{"compound": "greenockite (CdS)", "system": "under uniaxial strain of -1.6% in the [11-20] direction", "method": "PBEsol", "remark": "doubtful", "mean electronic relative permittivity": 6.290, "long-wavelength refractive index (mean over directions)": 2.508, "experiment": "unstrained CdS (P63mc): electronic permittivity 5.26; unstrained CdS (greenockite, P63mc): refractive index 2.5"}
{"compound": "rutile HfO2", "space_group": "P42/mnm", "method": "LDA", "mean electronic relative permittivity": 4.650, "long-wavelength refractive index (mean over directions)": 2.156, "birefringence (extraordinary less ordinary index)": 0.133, "experiment": "HfO2 (phase not stated): electronic permittivity 4 (from refractive index squared), refractive index 2.08 (at 600 nm, 298 K)"}
{"compound": "Sr2H2ClBr", "space_group": "P4mm", "system": "pressure: 8 GPa", "method": "PBE+D2", "mean electronic relative permittivity": 4.104, "long-wavelength refractive index (mean over directions)": 2.026, "birefringence (extraordinary less ordinary index)": 0.010}
{"compound": "chalcopyrite ZnSiAs2", "method": "PBEsol", "remark": "doubtful", "mean electronic relative permittivity": 13.07, "long-wavelength refractive index (mean over directions)": 3.615, "experiment": "electronic permittivity 10.475 (along c), refractive index 3.19 (chalcopyrite, at 10600 nm)"}
{"compound": "AlAgO2", "space_group": "Pna21", "system": "-2.4% biaxial strain parallel to (010)", "method": "PBEsol", "remark": "doubtful", "mean electronic relative permittivity": 4.482, "long-wavelength refractive index (mean over directions)": 2.117}
{"compound": "GeTiO4", "space_group": "P-421m", "system": "on the lattice of HfTiO4", "method": "PBE", "remark": "doubtful", "mean electronic relative permittivity": 6.920, "long-wavelength refractive index (mean over directions)": 2.631}
{"compound": "AlBN2", "space_group": "R3m", "method": "PBEsol", "mean electronic relative permittivity": 4.904, "long-wavelength refractive index (mean over directions)": 2.215, "birefringence (extraordinary less ordinary index)": -0.020}
{"compound": "CdRbBr3", "space_group": "Pm-3m", "method": "PBEsol", "remark": "doubtful", "mean electronic relative permittivity": 4.296, "long-wavelength refractive index (mean over directions)": 2.073}
{"compound": "rhombohedral BaTiO3", "space_group": "R3m", "method": "PBE", "mean electronic relative permittivity": 5.513, "long-wavelength refractive index (mean over directions)": 2.348, "experiment": "BaTiO3 (P4mm): electronic permittivity 5.76 (square of refractive index), refractive index 2.39 (single crystal, wavelength not explicitly stated)"}
{"compound": "Ga5P4As", "space_group": "R3m", "method": "PBE", "remark": "doubtful", "mean electronic relative permittivity": 11.19}
{"compound": "hexagonal CdTe", "system": "-1% biaxial strain parallel to (0001)", "method": "PBE", "remark": "doubtful", "mean electronic relative permittivity": 9.031, "long-wavelength refractive index (mean over directions)": 3.005, "experiment": "unstrained CdTe (zincblende, F-43m): electronic permittivity 7.25, refractive index 2.6 (infrared)"}
{"compound": "In2AlScN4", "space_group": "P2/m", "system": "+2% equibiaxial strain in (001), other strain components zero", "method": "PBE", "remark": "doubtful", "mean electronic relative permittivity": 9.480}
{"compound": "Al4P3As", "space_group": "Amm2", "method": "PBEsol", "mean electronic relative permittivity": 8.676, "long-wavelength refractive index (mean over directions)": 2.946}